First-principles data

* Ca$_2$H$_2$BrI (P4mm, #99), constrained to the Sr$_2$H$_2$BrI lattice: PBEsol lowest zone-center optical phonon frequency (negative if imaginary) 56.14 cm⁻¹, average electronic part of the relative permittivity 4.369, long-wavelength refractive index n$_∞$ averaged over polarisation directions 2.090, birefringence (n$_e$ − n$_o$) -0.022
* Ag2ScF5 (Immm): r2SCAN lowest zone-center optical phonon frequency (negative if imaginary) 72.04 cm⁻¹, average electronic part of the relative permittivity 2.814, long-wavelength refractive index n$_∞$ averaged over polarisation directions 1.677
* rocksalt indium phosphide (Fm$\bar{3}$m, #225), under uniaxial strain of -2.25% in the [111] direction: PET-OMat-S (machine-learned potential) lowest zone-center optical phonon frequency (negative if imaginary) 136.8 cm⁻¹
* In$_5$GaP$_5$As (P3m1, #156), +2% (11$\bar{2}$0) biaxial strain, out-of-plane dimension fixed: r2SCAN lowest zone-center optical phonon frequency (negative if imaginary) 34.34 cm⁻¹
* Cu$_3$TaS$_2$Te$_2$ (Cmm2, #35), external pressure of 6 GPa: PBEsol lowest zone-center optical phonon frequency (negative if imaginary) 61.85 cm⁻¹
* Zr6ZnSn (Pm-3): PBEsol lowest zone-center optical phonon frequency (negative if imaginary) 106.5 cm⁻¹, λ 0.666, mean free path l$_e$ of conduction electrons at room temperature 2.477 nm
* LaSc3InN5 (Imm2): PBEsol lowest zone-center optical phonon frequency (negative if imaginary) 40.60 cm⁻¹
* rubidium potassium gold arsenide RbKAuAs (P2$_1$/m, #11): optB88-vdW lowest zone-center optical phonon frequency (negative if imaginary) 41.88 cm⁻¹
* RhPdCuAl (F-43m), at 3 GPa: PET-MAD-S 1.6 (machine-learned potential) lowest zone-center optical phonon frequency (negative if imaginary) 181.9 cm⁻¹
* C6Br4O6Ru2 (C2/m), at 0.5 GPa: HSE06+D3(BJ) lowest zone-center optical phonon frequency (negative if imaginary) 33.67 cm⁻¹
* ordered AlSb$_{0.25}$P$_{0.75}$ (P2$_1$, #4), constrained to the Al$_4$SbAs$_3$ lattice: PBEsol lowest zone-center optical phonon frequency (negative if imaginary) 76.99 cm⁻¹
* intermetallic Zr$_8$MgAl (P4/m, #83): PET-OMat-S (machine-learned potential) lowest zone-center optical phonon frequency (negative if imaginary) 79.27 cm⁻¹